Calculated properties

| compound | system | method | remark | average Born effective charge of Er along the a axis [e] | ⟨Z*bb⟩ of Er [e] | average dynamical effective charge of erbium in the c direction [e] | average Born effective charge of O along the a axis [e] | ⟨Z*bb⟩ of O [e] | average dynamical effective charge of oxygen in the c direction [e] |
|---|---|---|---|---|---|---|---|---|---|
| defective SrTiO3 in the perovskite structure with 1 O vacancy and 2 Ti-site Er per 8 f.u. | most favorable arrangement found, cell and ions relaxed, space group P1, referred to pseudo-cubic axes a ≤ b ≤ c | PBEsol on r2SCAN+rVV10 geometries | not checked against measurements | 4.58 | 4.48 | 4.79 | -2.72 | -2.79 | -2.60 |